First-principles data

Compound & Space group & System & Theory & Remark & Result \\
\hline
BaCuSeF & P4/nmm & on the lattice of SrCuSeF & HSE06 & - & mean distance to the nearest neighbour 2.518 Å; mean distance from the Ba site to its 4 nearest neighbours 2.558 Å \\
Au2Mo2O7 & P-1 & on the lattice of Ag2Mo2O7 & PBEsol & - & mean distance to the nearest neighbour 1.847 Å; mean distance from the Au site to its first shell of neighbours 2.384 Å \\
Pb$_4$Zn$_4$S$_7$Se & P3m1 & on the lattice of Pb4Cd4S7Se & r2SCAN & - & mean distance to the nearest neighbour 2.602 Å; mean distance from the Zn site to its 4 nearest neighbours 2.503 Å \\
HfZrTa$_4$Mo$_2$C$_6$ & Pm & +1.5% biaxial strain in the (010) plane, other dimensions held & r2SCAN & - & mean distance to the nearest neighbour 2.211 Å; shortest distance from Ta to its first shell of neighbours 2.174 Å; longest distance from Ta to its first shell of neighbours 2.232 Å \\
WTi$_2$S$_2$Se$_4$ & P3m1 & on the lattice of WMo2S2Se4 & r2SCAN+D3(BJ) & - & mean distance to the nearest neighbour 2.480 Å; mean distance from the Ti site to its 6 nearest neighbours 2.507 Å \\
germanium disulphide & P2$_1$/c & on the lattice of SiS2 & r2SCAN & - & mean distance to the nearest neighbour 2.216 Å; mean distance from the Ge site to its 4 nearest neighbours 2.219 Å \\
In$_2$SSe$_2$ & R3m & on the lattice of Sb2SSe2 & r2SCAN+D3(BJ) & - & mean distance to the nearest neighbour 2.678 Å; mean distance from the In site to its 6 nearest neighbours 2.785 Å \\
Pd$_2$Pb & P6$_3$/mmc & +2% biaxial strain in the (0001) plane, other dimensions held & r2SCAN & - & mean distance to the nearest neighbour 2.788 Å; shortest distance from Pd to its first shell of neighbours 2.744 Å; longest distance from Pd to its first shell of neighbours 3.098 Å \\
Ti$_2$CrMo & P4/mmm & on the lattice of V2CrMo & r2SCAN & - & mean distance to the nearest neighbour 2.584 Å; mean distance from the Ti site to its 8 nearest neighbours 2.584 Å \\
RhCo$_3$ & P$\bar{6}$m2 & +1% uniaxial strain along [0001], other dimensions held & PBEsol & - & mean distance to the nearest neighbour 2.472 Å; shortest distance from Rh to its first shell of neighbours 2.553 Å; longest distance from Rh to its first shell of neighbours 2.587 Å \\
Cs$_2$CrBr$_6$ & Fm$\bar{3}$m & +3% uniaxial strain along [110], other dimensions held & r2SCAN & - & mean distance to the nearest neighbour 2.790 Å; shortest distance from Cr to its first shell of neighbours 2.500 Å; longest distance from Cr to its first shell of neighbours 2.505 Å \\
Sc$_4$AlInSi$_4$ & P4/m & +4.5% shear strain between [110] and [001] & r2SCAN & - & mean distance to the nearest neighbour 2.563 Å; shortest distance from Al to its first shell of neighbours 2.578 Å; longest distance from Al to its first shell of neighbours 2.579 Å \\
α-SnSe & Pnma & +1.12% shear strain between [010] and [001] & r2SCAN+rVV10 & - & mean distance to the nearest neighbour 2.755 Å; shortest distance from Sn to its first shell of neighbours 2.755 Å; longest distance from Sn to its first shell of neighbours 2.778 Å \\
Cd$_3$Y$_4$Fe$_2$ & P2/m & on the lattice of Mg3Y4Fe2 & r2SCAN & - & mean distance to the nearest neighbour 2.811 Å; mean distance from the Cd site to its first shell of neighbours 3.468 Å \\
post-perovskite magnesium metagermanate & Cmcm & +2% biaxial strain in the (100) plane, other dimensions held & r2SCAN & - & mean distance to the nearest neighbour 1.945 Å; shortest distance from Ge to its first shell of neighbours 1.916 Å; longest distance from Ge to its first shell of neighbours 1.940 Å \\
Hf2SnSe6 & C2/m & on the lattice of Ti2SnSe6 & r2SCAN+rVV10 & - & mean distance to the nearest neighbour 2.637 Å; mean distance from the Hf site to its 6 nearest neighbours 2.647 Å \\
HfTe & P4/nmm & +3.6% biaxial strain in the (001) plane, other dimensions held & r2SCAN+D3(BJ) & - & mean distance to the nearest neighbour 2.987 Å; shortest distance from Hf to its first shell of neighbours 2.987 Å; longest distance from Hf to its first shell of neighbours 3.223 Å \\
Ba$_2$Ag$_4$CuGe$_3$ & P$\bar{4}$m2 & +1.5% biaxial strain in the (001) plane, other dimensions held & r2SCAN & - & mean distance to the nearest neighbour 2.847 Å; shortest distance from Ge to its first shell of neighbours 2.648 Å; longest distance from Ge to its first shell of neighbours 2.715 Å \\
TiHf2NbO8 & Cm & +2.4% uniaxial strain along [001], other dimensions held & r2SCAN & - & mean distance to the nearest neighbour 2.021 Å; shortest distance from Nb to its first shell of neighbours 2.005 Å; longest distance from Nb to its first shell of neighbours 2.087 Å \\
VTaSiC3 & P3m1 & +1% uniaxial strain along [1-100], other dimensions held & r2SCAN & - & mean distance to the nearest neighbour 1.949 Å; shortest distance from Si to its first shell of neighbours 1.921 Å; longest distance from Si to its first shell of neighbours 1.942 Å \\
Cs3KRb2O6 & Imm2 & +2.4% biaxial strain in the (001) plane, other dimensions held & HSE06 & - & mean distance to the nearest neighbour 2.186 Å; shortest distance from Rb to its first shell of neighbours 2.837 Å; longest distance from Rb to its first shell of neighbours 3.191 Å \\
Ti$_2$RuNi$_2$Pt$_5$ & P4/mmm & on the lattice of Ti2RuNi2Al5 & r2SCAN & - & mean distance to the nearest neighbour 2.594 Å; mean distance from the Pt site to its first shell of neighbours 2.764 Å \\
Ag3Cd & Pm-3m & on the lattice of Ag3In & r2SCAN & - & mean distance to the nearest neighbour 2.963 Å; mean distance from the Cd site to its 12 nearest neighbours 2.963 Å \\
α-elemental tantalum & - & +3.38% shear strain between [001] and [110] & r2SCAN & - & mean distance to the nearest neighbour 2.816 Å; shortest distance from Ta to its first shell of neighbours 2.816 Å; longest distance from Ta to its first shell of neighbours 2.907 Å \\
Ta$_2$W$_3$N$_5$ & Amm2 & +2% biaxial strain in the (001) plane, other dimensions held & r2SCAN & - & mean distance to the nearest neighbour 2.227 Å; shortest distance from N to its first shell of neighbours 2.202 Å; longest distance from N to its first shell of neighbours 2.261 Å \\
Al$_3$Sb$_2$As & Cmcm & +2.4% uniaxial strain along [001], other dimensions held & r2SCAN & - & mean distance to the nearest neighbour 2.718 Å; shortest distance from As to its first shell of neighbours 2.618 Å; longest distance from As to its first shell of neighbours 2.794 Å \\
Lu$_2$MnIr$_4$As$_3$ & P$\bar{4}$m2 & on the lattice of La2MnIr4As3 & PBEsol & - & mean distance to the nearest neighbour 2.587 Å; mean distance from the Lu site to its 16 nearest neighbours 3.245 Å \\
Pb5Ge4Si7 & Pm & +1.8% shear strain between [010] and [001] & r2SCAN & - & mean distance to the nearest neighbour 2.505 Å; shortest distance from Pb to its first shell of neighbours 2.596 Å; longest distance from Pb to its first shell of neighbours 3.517 Å \\
La2TiGeO7 & Cmc21 & +4.5% shear strain between [001] and [100] & r2SCAN & - & mean distance to the nearest neighbour 1.969 Å; shortest distance from Ge to its first shell of neighbours 1.799 Å; longest distance from Ge to its first shell of neighbours 2.075 Å \\
V$_4$AuAsO$_2$ & P$\bar{6}$m2 & on the lattice of Ti4AuAsO2 & r2SCAN & - & mean distance to the nearest neighbour 2.239 Å; mean distance from the V site to its 3 nearest neighbours 2.060 Å \\
BaNiO3 & P63mc & +2.25% biaxial strain in the (0001) plane, other dimensions held & PBEsol & - & mean distance to the nearest neighbour 2.067 Å; shortest distance from Ni to its first shell of neighbours 1.873 Å; longest distance from Ni to its first shell of neighbours 1.877 Å \\
Mn2SeTe & Pmmn & +3% biaxial strain in the (001) plane, other dimensions held & r2SCAN & not the ground state & mean distance to the nearest neighbour 2.814 Å; shortest distance from Mn to its first shell of neighbours 2.759 Å; longest distance from Mn to its first shell of neighbours 3.009 Å \\